First-principles data

Q: What does binary-encounter-Bethe (BEB) theory on Hartree-Fock orbitals with an ωB97M-V threshold give for gaseous PbOF (name: fluorooxolead) (remark: not checked against measurements; too low, as an outer core shell is left out)?
A: The total ionization cross section at an incident electron energy of 12 eV is 0.0817 Å², the total ionization cross section at an incident electron energy of 15 eV is 0.482 Å², the total ionization cross section at an incident electron energy of 20 eV is 1.60 Å², the total ionization cross section at an incident electron energy of 30 eV is 3.39 Å², the total ionization cross section at an incident electron energy of 50 eV is 5.01 Å² and the total ionization cross section at an incident electron energy of 70 eV is 5.54 Å².

Q: What does binary-encounter-Bethe (BEB) theory on Hartree-Fock orbitals with an ωB97M-V threshold give for gaseous AuCl(N2) (name: chloro(dinitrogen)gold) (remark: not checked against measurements; Hartree-Fock's electronic state may differ from DFT's)?
A: The total ionization cross section at an incident electron energy of 12 eV is 0.606 Å², the total ionization cross section at an incident electron energy of 15 eV is 1.83 Å², the total ionization cross section at an incident electron energy of 20 eV is 4.16 Å², the total ionization cross section at an incident electron energy of 30 eV is 7.64 Å², the total ionization cross section at an incident electron energy of 50 eV is 10.6 Å² and the total ionization cross section at an incident electron energy of 70 eV is 11.4 Å².

Q: What does binary-encounter-Bethe (BEB) theory on Hartree-Fock orbitals with an ωB97M-V threshold give for gaseous YBr3 (name: yttrium tribromide) (remark: not checked against measurements; Hartree-Fock's electronic state may differ from DFT's)?
A: The total ionization cross section at an incident electron energy of 12 eV is 0.389 Å², the total ionization cross section at an incident electron energy of 15 eV is 3.39 Å², the total ionization cross section at an incident electron energy of 20 eV is 7.66 Å², the total ionization cross section at an incident electron energy of 30 eV is 12.3 Å², the total ionization cross section at an incident electron energy of 50 eV is 15.3 Å² and the total ionization cross section at an incident electron energy of 70 eV is 15.5 Å².

Task: estimate the binary-encounter-Bethe (BEB) theory on Hartree-Fock orbitals with an ωB97M-V threshold result for gaseous SiF(OH) (name: fluoro(hydroxo)silicon) (remark: not checked against measurements).
Answer: total ionization cross section at an incident electron energy of 12 eV 0.216 Å², total ionization cross section at an incident electron energy of 15 eV 0.645 Å², total ionization cross section at an incident electron energy of 20 eV 1.56 Å², total ionization cross section at an incident electron energy of 30 eV 3.25 Å², total ionization cross section at an incident electron energy of 50 eV 4.77 Å² and total ionization cross section at an incident electron energy of 70 eV 5.26 Å²

Q: What does binary-encounter-Bethe (BEB) theory on Hartree-Fock orbitals with an ωB97M-V threshold give for gaseous SiH3Br (name: bromosilane) (remark: not checked against measurements)?
A: The total ionization cross section at an incident electron energy of 12 eV is 0.363 Å², the total ionization cross section at an incident electron energy of 15 eV is 1.50 Å², the total ionization cross section at an incident electron energy of 20 eV is 3.73 Å², the total ionization cross section at an incident electron energy of 30 eV is 6.52 Å², the total ionization cross section at an incident electron energy of 50 eV is 8.30 Å² and the total ionization cross section at an incident electron energy of 70 eV is 8.37 Å².

Task: estimate the binary-encounter-Bethe (BEB) theory on Hartree-Fock orbitals with an ωB97M-V threshold result for gaseous BMe(OH)2 (name: dihydroxy(methyl)borane) (remark: not checked against measurements).
Answer: total ionization cross section at an incident electron energy of 12 eV 0.0111 Å², total ionization cross section at an incident electron energy of 15 eV 0.347 Å², total ionization cross section at an incident electron energy of 20 eV 1.81 Å², total ionization cross section at an incident electron energy of 30 eV 4.40 Å², total ionization cross section at an incident electron energy of 50 eV 6.86 Å² and total ionization cross section at an incident electron energy of 70 eV 7.64 Å²

Task: estimate the binary-encounter-Bethe (BEB) theory on Hartree-Fock orbitals with an ωB97M-V threshold result for gaseous ZrCl3(OMe) (name: trichloro(methoxo)zirconium) (remark: not checked against measurements; Hartree-Fock's electronic state may differ from DFT's).
Answer: total ionization cross section at an incident electron energy of 12 eV 0.0720 Å², total ionization cross section at an incident electron energy of 15 eV 1.50 Å², total ionization cross section at an incident electron energy of 20 eV 5.37 Å², total ionization cross section at an incident electron energy of 30 eV 10.7 Å², total ionization cross section at an incident electron energy of 50 eV 15.3 Å² and total ionization cross section at an incident electron energy of 70 eV 16.4 Å²

Task: estimate the binary-encounter-Bethe (BEB) theory on Hartree-Fock orbitals with an ωB97M-V threshold result for gaseous CoF2(NH2) (name: amidodifluorocobalt) (remark: not checked against measurements; Hartree-Fock's electronic state may differ from DFT's).
Answer: total ionization cross section at an incident electron energy of 12 eV 0.0753 Å², total ionization cross section at an incident electron energy of 15 eV 0.330 Å², total ionization cross section at an incident electron energy of 20 eV 1.23 Å², total ionization cross section at an incident electron energy of 30 eV 3.27 Å², total ionization cross section at an incident electron energy of 50 eV 5.50 Å² and total ionization cross section at an incident electron energy of 70 eV 6.40 Å²

Task: estimate the binary-encounter-Bethe (BEB) theory on Hartree-Fock orbitals with an ωB97M-V threshold result for gaseous SiH2Br2 (name: dibromosilane) (remark: not checked against measurements).
Answer: total ionization cross section at an incident electron energy of 12 eV 0.243 Å², total ionization cross section at an incident electron energy of 15 eV 1.87 Å², total ionization cross section at an incident electron energy of 20 eV 4.91 Å², total ionization cross section at an incident electron energy of 30 eV 8.63 Å², total ionization cross section at an incident electron energy of 50 eV 11.2 Å² and total ionization cross section at an incident electron energy of 70 eV 11.3 Å²

Q: What does binary-encounter-Bethe (BEB) theory on Hartree-Fock orbitals with an ωB97M-V threshold give for gaseous AlH2(OtBu) (name: (tert-butoxo)dihydridoaluminium) (remark: not checked against measurements)?
A: The total ionization cross section at an incident electron energy of 12 eV is 0.303 Å², the total ionization cross section at an incident electron energy of 15 eV is 1.49 Å², the total ionization cross section at an incident electron energy of 20 eV is 4.93 Å², the total ionization cross section at an incident electron energy of 30 eV is 10.1 Å², the total ionization cross section at an incident electron energy of 50 eV is 14.3 Å² and the total ionization cross section at an incident electron energy of 70 eV is 15.3 Å².

Q: What does binary-encounter-Bethe (BEB) theory on Hartree-Fock orbitals with an ωB97M-V threshold give for gaseous GeH3(OMe) (name: methoxygermane) (remark: not checked against measurements)?
A: The total ionization cross section at an incident electron energy of 12 eV is 0.196 Å², the total ionization cross section at an incident electron energy of 15 eV is 0.979 Å², the total ionization cross section at an incident electron energy of 20 eV is 2.81 Å², the total ionization cross section at an incident electron energy of 30 eV is 5.72 Å², the total ionization cross section at an incident electron energy of 50 eV is 8.08 Å² and the total ionization cross section at an incident electron energy of 70 eV is 8.59 Å².

Q: What does binary-encounter-Bethe (BEB) theory on Hartree-Fock orbitals with an ωB97M-V threshold give for gaseous GeFCl (name: chlorofluorogermylene) (remark: not checked against measurements)?
A: The total ionization cross section at an incident electron energy of 12 eV is 0.125 Å², the total ionization cross section at an incident electron energy of 15 eV is 0.874 Å², the total ionization cross section at an incident electron energy of 20 eV is 2.41 Å², the total ionization cross section at an incident electron energy of 30 eV is 4.67 Å², the total ionization cross section at an incident electron energy of 50 eV is 6.53 Å² and the total ionization cross section at an incident electron energy of 70 eV is 6.95 Å².